{"compound": "YScRhPt", "space_group": "P4mm", "system": "(110) surface, 11.7 Å film", "method": "hybrid DFT (HSE06)", "remark": "doubtful", "density of states N(E) averaged over approximately EF ± 0.2 eV [states/eV per atom]": 0.414}
{"compound": "Mo8V3", "space_group": "C2/m", "system": "(100) face, 14.1 Å film", "method": "DFT (LDA)", "density of states N(E) averaged over approximately EF ± 0.2 eV [states/eV per atom]": 0.790}
{"compound": "ZnPdBaSb2", "space_group": "P4/nmm", "system": "(110) face, 4.8 Å film", "method": "hybrid DFT (HSE06)", "remark": "doubtful", "density of states N(E) averaged over approximately EF ± 0.2 eV [states/eV per atom]": 0.524}
{"compound": "Ta2TiSe4", "space_group": "C2/m", "method": "DFT (r2SCAN)", "density of states N(E) averaged over approximately EF ± 0.2 eV [states/eV per atom]": 0.501, "spin polarization around the Fermi energy [%]": 42.00, "maximum site-projected spin moment [μ_B]": 1.115}